| crystal | case | theory | remark | lattice constant a [Å] | lattice constant c [Å] |
|---|---|---|---|---|---|
| wurtzite Al0.75Sc0.25N with Ga on 16.7% of the cation sites | (0001) film at +1% biaxial strain, one quasi-random Al28Sc12Ga8N48 cell | DFT (r2SCAN) | not checked against measurements | 3.264 | 5.015 |